First-principles data

| compound | case | theory | remark | result |
|---|---|---|---|---|
| amorphous Si3N4 with 4.3 NH2 and 4.3 NH per nm² | reaction N-H* + AlHMe2 → N-AlHMe* + CH4 (AlHMe2 = hydridodimethylaluminium), 1.16 nm² cell | r2SCAN+rVV10 | its edge-sharing tetrahedra may be unusually reactive; one patch of a glass that a learned potential made; the slab has a lower form | bond distance of the new Al-N bond in the final state 1.86 Å |
| AlN(101̄0) surface without adsorbates | reaction Al(CH3)3(g) → Al(CH3)2* + CH3* (dissociative adsorption; Al(CH3)2 goes to the N atom and CH3 to the Al atom) at two bonded surface atoms (bare Al and bare N), surface supercell of 1.23 nm² | r2SCAN+rVV10 | - | product-state bond length of the newly formed Al–N bond 1.80 Å; product-state bond length of the newly formed C–Al bond 1.98 Å |
| Si(100)-(2×1), with one NH2 and one H on each dimer, and every NH2 on the same side of the row | reaction N-H* + AlMe2(OiPr) → N-AlMe(OiPr)* + CH4 (first ligand exchange), 1.18 nm² cell | r2SCAN+rVV10 | - | product bond length r(Al–N) for the newly formed bond 1.78 Å |
| InN(101̄0) surface without adsorbates | reaction Al(CH3)3(g) → Al(CH3)2* + CH3* (dissociative adsorption; Al(CH3)2 goes to the N atom and CH3 to the In atom) at two bonded surface atoms (bare In and bare N), surface supercell of 1.61 nm² | r2SCAN+rVV10 | - | product-state bond length of the newly formed Al–N bond 1.82 Å; product-state bond length of the newly formed C–In bond 2.17 Å |
| amorphous Al₂O₃ surface bearing 7.2 OH groups per nm² | reaction OH* + FC6H4NH2 → C6H5FN* + H2O, supercell area of 1.11 nm² | r2SCAN+rVV10 | one patch of a glass that a learned potential made; the slab has a lower form | bond distance of the new Al-N bond in the final state 1.84 Å |
| (101) face of low cristobalite (SiO₂) carrying 4.9 NH₂ per nm² | reaction N-H* + AlCl3 → N-AlCl2* + HCl (first ligand exchange), surface supercell of 1.63 nm² | r2SCAN+rVV10 | the surface is metastable, as it has a lower form | product-state bond length of the newly formed Al–N bond 1.80 Å |